Simulation summary

| Compound | System | Functional | Remark | Distance from the Cu atom to its nearest neighbour, O (charge -3) [Å] | Distance from the Cu atom to its nearest neighbour, O (charge -5) [Å] |
|---|---|---|---|---|---|
| hafnon (HfSiO4) | interstitial Cu atom | DD-RSH-CAM | this charge state isn't settled | 1.97 | 1.93 |